Simulation summary

At the r²SCAN+U+rVV10 level, BeCo2O4 (beryllium cobalt oxide) (space group P6_3mc, #186) shows a r2SCAN+U Boltzmann-transport lattice thermal conductivity κl along the highest-κ direction at 300 K of 66.19 W/(m K).